{"compound": "ε-Cu3Sn", "space_group": "Pmmn", "system": "(100) surface, 4.3 Å film", "method": "PBEsol", "average DOS within approximately ±0.2 eV of the Fermi level [states/eV per atom]": 0.489}